DFT results

C1 Ga1 Ti3 (#221) / PET-OMAD-S (machine-learned potential) / volume 14 Å³ per atom
Be1 Cd5 Se2 Te4 (#156) / DFT (PBEsol) / volume 30 Å³ per atom